Relaxed structures from a DFT study of the reaction P(SiH3)3(g) + Cl* → P(SiH3)2* + SiH3Cl(g) (exchange with a surface group; the two bonds swap partners) at a surface Si atom on Cl-covered Si(001)-2×1

They can include metastable forms, forms that only their symmetry keeps from distorting, and reference structures, such as a clean host or a free molecule. Many lattices were held, and may come from another functional. Learned potentials proposed many of the starting structures, and made any amorphous part.

A slab (15 Cl, 38 H, 1 P and 114 Si atoms), relaxed in r2SCAN+rVV10 with the first 64 atoms held:
168
Lattice="15.3748 0 0 0 15.3748 0 0 0 30" pbc="T T F"
H 1.922 0.789 6
H 5.766 0.789 6
H 9.609 0.789 6
H 13.453 0.789 6
H 1.922 3.055 6
H 5.766 3.055 6
H 9.609 3.055 6
H 13.453 3.055 6
H 1.922 4.633 6
H 5.766 4.633 6
H 9.609 4.633 6
H 13.453 4.633 6
H 1.922 6.899 6
H 5.766 6.899 6
H 9.609 6.899 6
H 13.453 6.899 6
H 1.922 8.476 6
H 5.766 8.476 6
H 9.609 8.476 6
H 13.453 8.476 6
H 1.922 10.742 6
H 5.766 10.742 6
H 9.609 10.742 6
H 13.453 10.742 6
H 1.922 12.32 6
H 5.766 12.32 6
H 9.609 12.32 6
H 13.453 12.32 6
H 1.922 14.586 6
H 5.766 14.586 6
H 9.609 14.586 6
H 13.453 14.586 6
Si 1.922 1.922 6.968
Si 5.766 1.922 6.968
Si 9.609 1.922 6.968
Si 13.453 1.922 6.968
Si 1.922 5.766 6.968
Si 5.766 5.766 6.968
Si 9.609 5.766 6.968
Si 13.453 5.766 6.968
Si 1.922 9.609 6.968
Si 5.766 9.609 6.968
Si 9.609 9.609 6.968
Si 13.453 9.609 6.968
Si 1.922 13.453 6.968
Si 5.766 13.453 6.968
Si 9.609 13.453 6.968
Si 13.453 13.453 6.968
Si 0 1.922 8.327
Si 3.844 1.922 8.327
Si 7.687 1.922 8.327
Si 11.531 1.922 8.327
Si 0 5.766 8.327
Si 3.844 5.766 8.327
Si 7.687 5.766 8.327
Si 11.531 5.766 8.327
Si 0 9.609 8.327
Si 3.844 9.609 8.327
Si 7.687 9.609 8.327
Si 11.531 9.609 8.327
Si 0 13.453 8.327
Si 3.844 13.453 8.327
Si 7.687 13.453 8.327
Si 11.531 13.453 8.327
Si 3.871 -0.001 9.678
Si 7.654 0.001 9.675
Si 11.573 0 9.671
Si 15.347 -0.001 9.681
Si 3.875 3.846 9.684
Si 7.654 3.845 9.683
Si 11.555 3.847 9.684
Si 15.342 3.844 9.682
Si 3.877 7.687 9.687
Si 7.655 7.688 9.687
Si 11.554 7.687 9.687
Si 15.342 7.688 9.684
Si 3.878 11.528 9.685
Si 7.657 11.529 9.684
Si 11.563 11.53 9.68
Si 15.346 11.529 9.685
Si 9.618 0.007 10.929
Si 1.921 3.843 10.959
Si 9.602 3.86 10.965
Si 1.921 7.687 10.962
Si 9.603 7.692 10.974
Si 1.925 11.526 10.963
Si 9.613 11.526 10.956
Si 1.923 15.37 10.961
Si 13.448 3.844 11.112
Si 5.766 3.854 11.122
Si 5.767 7.689 11.128
Si 13.448 7.689 11.117
Si 5.769 11.519 11.124
Si 13.451 11.528 11.116
Si 5.76 15.371 11.105
Si 13.458 15.373 11.111
Si 9.619 13.467 12.242
Si 1.922 1.92 12.278
Si 9.622 1.919 12.252
Si 1.916 5.764 12.281
Si 9.582 5.775 12.305
Si 1.926 9.605 12.289
Si 9.607 9.616 12.297
Si 1.926 13.448 12.284
Si 5.758 1.918 12.494
Si 13.455 1.92 12.505
Si 5.771 5.773 12.536
Si 13.441 5.764 12.508
Si 5.783 9.602 12.54
Si 13.442 9.609 12.52
Si 5.763 13.451 12.5
Si 13.457 13.452 12.506
Si 7.785 1.902 13.707
Si 11.439 1.918 13.747
Si 7.795 13.459 13.71
Si 11.432 13.46 13.731
Si 0.092 1.918 13.756
Si 3.752 1.918 13.758
Si 0.081 5.76 13.754
Si 3.742 5.766 13.767
Si 7.773 5.79 13.826
Si 11.425 5.767 13.758
Si 0.086 9.612 13.758
Si 3.755 9.6 13.777
Si 7.805 9.576 13.804
Si 11.429 9.603 13.784
Si 0.093 13.449 13.762
Si 3.756 13.448 13.765
Si 8.403 3.805 14.924
Si 8.394 11.557 14.949
Si 8.398 15.371 14.943
Si 10.813 -0.001 14.955
Si 0.706 3.841 14.969
Si 3.124 3.838 14.968
Si 10.817 3.836 14.957
Si 0.688 7.684 14.961
Si 3.099 7.681 14.98
Si 10.816 7.67 15.002
Si 0.713 11.528 14.976
Si 3.131 11.526 14.977
Si 10.828 11.553 14.966
Si 0.711 15.372 14.969
Si 3.13 15.372 14.971
Si 8.382 7.685 15.128
Cl 7.698 3.61 16.849
Cl 11.677 11.673 16.841
Cl 7.549 11.79 16.819
Cl 0.004 -0.001 16.902
Cl 3.827 -0.001 16.907
Cl 7.679 0.004 16.87
Cl 11.511 0.01 16.891
Cl -0.001 3.843 16.901
Cl 3.823 3.827 16.906
Cl 11.486 3.831 16.905
Cl 11.688 7.608 16.873
Cl 15.37 7.682 16.898
Cl 0.031 11.523 16.916
Cl 3.814 11.518 16.919
Cl 3.682 7.649 16.954
P 7.274 8.113 17.049
H 9.754 9.898 17.532
H 5.95 5.558 18.216
Si 8.814 9.118 18.357
Si 7.091 6.438 18.541
H 8.332 5.678 18.795
H 9.562 8.12 19.159
H 8.061 9.997 19.279
H 6.761 7.224 19.759
